Simulation summary

Compound & Symmetry & System & Theory & Remark & Result \\
\hline
L12 Pt3In & Pm-3m & - & MS-B86bl & - & electronic DOS in a window of about ±0.2 eV centered on the Fermi energy 0.724 states/eV per atom; avg. Fermi velocity vF 3.985 10⁵ m/s \\
VNb₃C₂N₂ & Pmm2, orthorhombic & - & r2SCAN+SOC & - & electronic DOS in a window of about ±0.2 eV centered on the Fermi energy 0.454 states/eV per atom \\
AgIr2CuAl4 & P4mm & - & GGA-PBEsol & - & electronic DOS in a window of about ±0.2 eV centered on the Fermi energy 0.263 states/eV per atom; shear modulus (VRH average) 64.30 GPa; Young's modulus (Voigt–Reuss–Hill average) 170.4 GPa; C11 274.2 GPa; C12 119.2 GPa; C13 135.3 GPa \\
Al₄Ta₂Hf & I4/mmm, tetragonal & - & rev-vdW-DF2 & doubtful: the average over energy may be far from the value at the Fermi level itself, and can even change the other way & electronic DOS in a window of about ±0.2 eV centered on the Fermi energy 0.334 states/eV per atom \\
Pb₅SnSi₂ & Amm2, orthorhombic & - & vdW-DF2 & - & electronic DOS in a window of about ±0.2 eV centered on the Fermi energy 0.369 states/eV per atom \\
dimanganese phosphide & I4/mcm, tetragonal & +2.4% [001]/[110] shear strain & MS-PBEl & - & electronic DOS in a window of about ±0.2 eV centered on the Fermi energy 1.001 states/eV per atom; strain energy 2.929 meV atom⁻¹; shear stress τ 3.598 GPa \\
In₃Te₄ & R3̄m, rhombohedral & uniaxial [11̄00] strain of +0.75% & r2SCAN+D3(BJ) & - & electronic DOS in a window of about ±0.2 eV centered on the Fermi energy 0.203 states/eV per atom; strain energy 0.336 meV atom⁻¹; uniaxial stress (tension positive) 0.417 GPa \\
AlAg₂Y₃ & P3̄m1, trigonal & - & GAM & - & electronic DOS in a window of about ±0.2 eV centered on the Fermi energy 0.968 states/eV per atom \\